Germanium-site carbon (site 4 of 4) in Ge2Si5 in Imm2, No. 44 (1-in-8 replacement) was studied in LDA, where its theoretical energy separation between the highest filled and lowest empty states equals 0.000 eV.
Within PW91, aluminum-site cadmium (next to 2 As and 2 Sb) in Al3Ga3As2Sb4 in P1, No. 1 (1-in-6 replacement) is found to have a theoretical energy separation between the highest filled and lowest empty states of 0.000 eV.
Within PW91, a neutral F interstitial in Ga3As2Sb in P3m1 (36-atom cell) is found to have a theoretical energy separation between the highest filled and lowest empty states of 0.000 eV.
Within PBE, a neutral Si vacancy (site 1 of 2) in Sr3CaSi8 in R32 (24-atom cell) is found to have a theoretical energy separation between the highest filled and lowest empty states of 0.000 eV.